First-principles data

At the PBEsol + Boltzmann transport with a constant mean free path level, Sc3RhC4 (space group C2/m, no. 12) (crystal structure from r2SCAN, cell edges c, a, b in order of increasing length) (remark: not checked against measurements) shows a three-axis-averaged transverse orbital Δρ/ρ(0) at Bℓ = 100 T nm (ℓ the mean free path) of 4.0 %, a three-axis-averaged transverse orbital Δρ/ρ(0) at Bℓ = 1000 T nm (ℓ the mean free path) of 81 %, an ordinary (orbital) longitudinal magnetoresistance averaged over three axes at a field–mean-free-path product of 100 T nm of 1.5 % and an ordinary (orbital) longitudinal magnetoresistance averaged over three axes at a field–mean-free-path product of 1000 T nm of 19 %.
At the r2SCAN+SOC + Boltzmann transport with a constant mean free path level, Zr2CuGe4 (space group Cmcm, no. 63) (crystal structure from r2SCAN, cell edges c, a, b in order of increasing length) (remark: not checked against measurements) shows a three-axis-averaged transverse orbital Δρ/ρ(0) at Bℓ = 100 T nm (ℓ the mean free path) of 3.4 %, a three-axis-averaged transverse orbital Δρ/ρ(0) at Bℓ = 1000 T nm (ℓ the mean free path) of 75 %, an ordinary (orbital) longitudinal magnetoresistance averaged over three axes at a field–mean-free-path product of 100 T nm of 1.5 % and an ordinary (orbital) longitudinal magnetoresistance averaged over three axes at a field–mean-free-path product of 1000 T nm of 20 %.
At the HSE06 + Boltzmann transport with a constant mean free path level, W3NiB3 (space group Cmcm, no. 63) (structure optimized with r2SCAN, axes chosen so that c > b > a) (remark: not checked against measurements) shows a three-axis-averaged transverse orbital Δρ/ρ(0) at Bℓ = 100 T nm (ℓ the mean free path) of 1.3 %, a three-axis-averaged transverse orbital Δρ/ρ(0) at Bℓ = 1000 T nm (ℓ the mean free path) of 35 %, an ordinary (orbital) longitudinal magnetoresistance averaged over three axes at a field–mean-free-path product of 100 T nm of 0.53 % and an ordinary (orbital) longitudinal magnetoresistance averaged over three axes at a field–mean-free-path product of 1000 T nm of 13 %.
At the PBEsol + Boltzmann transport with a constant mean free path level, SrAu2Si2 (space group I4/mmm, no. 139) (relaxed using the r2SCAN functional) (remark: not checked against measurements) shows a three-axis-averaged transverse orbital Δρ/ρ(0) at Bℓ = 100 T nm (ℓ the mean free path) of 0.86 %, a three-axis-averaged transverse orbital Δρ/ρ(0) at Bℓ = 1000 T nm (ℓ the mean free path) of 26 %, an ordinary (orbital) longitudinal magnetoresistance averaged over three axes at a field–mean-free-path product of 100 T nm of 0.26 % and an ordinary (orbital) longitudinal magnetoresistance averaged over three axes at a field–mean-free-path product of 1000 T nm of 9.3 %.
At the LAK + Boltzmann transport with a constant mean free path level, LaB2C2 (space group P4/mbm, no. 127) (relaxed using the r2SCAN functional) (remark: not checked against measurements) shows a three-axis-averaged transverse orbital Δρ/ρ(0) at Bℓ = 100 T nm (ℓ the mean free path) of 0.34 %, a three-axis-averaged transverse orbital Δρ/ρ(0) at Bℓ = 1000 T nm (ℓ the mean free path) of 11 %, an ordinary (orbital) longitudinal magnetoresistance averaged over three axes at a field–mean-free-path product of 100 T nm of 0.10 % and an ordinary (orbital) longitudinal magnetoresistance averaged over three axes at a field–mean-free-path product of 1000 T nm of 3.6 %.
According to HSE06 + Boltzmann transport with a constant mean free path, Sc5Rh2In4 (space group Pbam) (r2SCAN structure, axes c < a < b) (remark: not checked against measurements) has a three-axis-averaged transverse orbital Δρ/ρ(0) at Bℓ = 100 T nm (ℓ the mean free path) of 2.5 %, a three-axis-averaged transverse orbital Δρ/ρ(0) at Bℓ = 1000 T nm (ℓ the mean free path) of 48 %, an ordinary (orbital) longitudinal magnetoresistance averaged over three axes at a field–mean-free-path product of 100 T nm of 1.1 % and an ordinary (orbital) longitudinal magnetoresistance averaged over three axes at a field–mean-free-path product of 1000 T nm of 17 %.
According to r2SCAN+SOC + Boltzmann transport with a constant mean free path, NbNiSi (space group Pnma, no. 62) (r2SCAN-relaxed structure, b < a < c) (remark: not checked against measurements) has a three-axis-averaged transverse orbital Δρ/ρ(0) at Bℓ = 100 T nm (ℓ the mean free path) of 3.4 %, a three-axis-averaged transverse orbital Δρ/ρ(0) at Bℓ = 1000 T nm (ℓ the mean free path) of 70 %, an ordinary (orbital) longitudinal magnetoresistance averaged over three axes at a field–mean-free-path product of 100 T nm of 1.4 % and an ordinary (orbital) longitudinal magnetoresistance averaged over three axes at a field–mean-free-path product of 1000 T nm of 21 %.
According to PBEsol + Boltzmann transport with a constant mean free path, NbRhP (space group Pnma, no. 62) (r2SCAN-relaxed structure, b < a < c) (remark: not checked against measurements) has a three-axis-averaged transverse orbital Δρ/ρ(0) at Bℓ = 100 T nm (ℓ the mean free path) of 2.0 %, a three-axis-averaged transverse orbital Δρ/ρ(0) at Bℓ = 1000 T nm (ℓ the mean free path) of 55 %, an ordinary (orbital) longitudinal magnetoresistance averaged over three axes at a field–mean-free-path product of 100 T nm of 1.4 % and an ordinary (orbital) longitudinal magnetoresistance averaged over three axes at a field–mean-free-path product of 1000 T nm of 29 %.
According to LAK + Boltzmann transport with a constant mean free path, OsSi2 (space group C2/m) (r2SCAN structure, axes b < c < a) (remark: not checked against measurements; its Fermi surface is small, so slight doping could change this greatly; it has a gap, or nearly one, in some functional, so may be no metal) has a three-axis-averaged transverse orbital Δρ/ρ(0) at Bℓ = 100 T nm (ℓ the mean free path) of 2.2 %, a three-axis-averaged transverse orbital Δρ/ρ(0) at Bℓ = 1000 T nm (ℓ the mean free path) of 120 %, an ordinary (orbital) longitudinal magnetoresistance averaged over three axes at a field–mean-free-path product of 100 T nm of 0.64 % and an ordinary (orbital) longitudinal magnetoresistance averaged over three axes at a field–mean-free-path product of 1000 T nm of 11 %.
According to HSE06 + Boltzmann transport with a constant mean free path, LuAu2In (space group Fm-3m) (r2SCAN structure) (remark: not checked against measurements) has a three-axis-averaged transverse orbital Δρ/ρ(0) at Bℓ = 100 T nm (ℓ the mean free path) of 1.8 %, a three-axis-averaged transverse orbital Δρ/ρ(0) at Bℓ = 1000 T nm (ℓ the mean free path) of 46 %, an ordinary (orbital) longitudinal magnetoresistance averaged over three axes at a field–mean-free-path product of 100 T nm of 1.3 % and an ordinary (orbital) longitudinal magnetoresistance averaged over three axes at a field–mean-free-path product of 1000 T nm of 20 %.
At the r2SCAN+SOC + Boltzmann transport with a constant mean free path level, Ca5Pb3 (space group P6_3/mcm, no. 193) (relaxed using the r2SCAN functional) (remark: not checked against measurements) shows a three-axis-averaged transverse orbital Δρ/ρ(0) at Bℓ = 100 T nm (ℓ the mean free path) of 2.9 %, a three-axis-averaged transverse orbital Δρ/ρ(0) at Bℓ = 1000 T nm (ℓ the mean free path) of 64 %, an ordinary (orbital) longitudinal magnetoresistance averaged over three axes at a field–mean-free-path product of 100 T nm of 0.69 % and an ordinary (orbital) longitudinal magnetoresistance averaged over three axes at a field–mean-free-path product of 1000 T nm of 12 %.
According to PBEsol + Boltzmann transport with a constant mean free path, C14 HfOs2 (relaxed using the r2SCAN functional) (remark: not checked against measurements) has a three-axis-averaged transverse orbital Δρ/ρ(0) at Bℓ = 100 T nm (ℓ the mean free path) of 2.6 %, a three-axis-averaged transverse orbital Δρ/ρ(0) at Bℓ = 1000 T nm (ℓ the mean free path) of 74 %, an ordinary (orbital) longitudinal magnetoresistance averaged over three axes at a field–mean-free-path product of 100 T nm of 1.2 % and an ordinary (orbital) longitudinal magnetoresistance averaged over three axes at a field–mean-free-path product of 1000 T nm of 25 %.